Simulation summary

Calculations on W2PdPtNi2 in P4mm with WC yield a D(E) averaged from about 0.2 eV below to about 0.2 eV above E$_{F}$ of 0.873 states/eV per atom. Calculations on MgLaAgSn2 in I-4m2 with r²SCAN yield a D(E) averaged from about 0.2 eV below to about 0.2 eV above E$_{F}$ of 0.559 states/eV per atom.